Calculated properties

crystal; symmetry; case; method; remark; result
GeSi3VW; P4mm, tetragonal; -; GGA-PBEsol; -; DOS at the Fermi level 0.326 states/eV per atom
WC-type MoN; -; -; AM05; -; "DOS at the Fermi level 0.542 states/eV per atom; ⟨vF⟩ 6.360 10⁵ m/s"
NbMoS4; P-6m2; +3% biaxial strain in the (0001) plane, other dimensions held; WC; -; DOS at the Fermi level 0.477 states/eV per atom
CoMn; P4/mmm, tetragonal; (110)-plane biaxial strain: -3%, cell clamped out of plane; GGA-PBEsol; -; "DOS at the Fermi level 1.147 states/eV per atom; ⟨vF⟩ 3.480 10⁵ m/s; spin polarization ratio near the Fermi energy 17.82 %; maximum local spin moment 0.637 μ_B; energy difference ΔE with respect to the unstrained lattice 40.74 meV per atom; direction-averaged in-plane stress σip (positive for tension) -23.23 GPa"
hexagonal Ag2O; -; -1% uniaxial strain parallel to [11-20]; GGA-PBEsol; -; "DOS at the Fermi level 0.688 states/eV per atom; ⟨vF⟩ 3.619 10⁵ m/s; energy difference ΔE with respect to the unstrained lattice 0.361 meV per atom; uniaxial stress (+ tensile, − compressive) -0.615 GPa"
delta′-NTi2; -; -; r²SCAN; -; DOS at the Fermi level 0.409 states/eV per atom
BiIn; Pmmn, orthorhombic; -; WC; -; DOS at the Fermi level 0.464 states/eV per atom
ordered Ta0.5Nb0.5Si; R-3m, rhombohedral; -; r²SCAN; -; "DOS at the Fermi level 0.548 states/eV per atom; ⟨vF⟩ 6.039 10⁵ m/s"
CoSi; Pmmn, orthorhombic; -; r²SCAN; -; "DOS at the Fermi level 0.348 states/eV per atom; ⟨vF⟩ 4.293 10⁵ m/s; spin polarization ratio near the Fermi energy -13.49 %; maximum local spin moment 0.620 μ_B"
Cd2BiBr; P-6m2; -; DFT-LDA; -; "DOS at the Fermi level 0.469 states/eV per atom; ⟨vF⟩ 6.231 10⁵ m/s"
Ni3InN; Pm-3m; -; rSCAN; doubtful; DOS at the Fermi level 0.331 states/eV per atom
CrMn3Te4; C2/m, monoclinic; -; DFT-LDA; -; "DOS at the Fermi level 0.590 states/eV per atom; spin polarization ratio near the Fermi energy -41.93 %; maximum local spin moment 3.080 μ_B"
CGe3Si4; P-43m, cubic; -; SCAN; -; DOS at the Fermi level 0.033 states/eV per atom
C2NbSn; P-4m2, tetragonal; -; GGA-PBEsol; -; "DOS at the Fermi level 0.521 states/eV per atom; ⟨vF⟩ 4.239 10⁵ m/s"
1T-PtSe2; P-3m1; -; DFT-LDA; -; "DOS at the Fermi level 0.268 states/eV per atom; ⟨vF⟩ 4.259 10⁵ m/s"
C4ScSr; C2/m, monoclinic; -; GGA-PBEsol; -; "DOS at the Fermi level 0.187 states/eV per atom; VRH shear modulus G 41.95 GPa; Young's modulus E in the Hill approximation 108.7 GPa"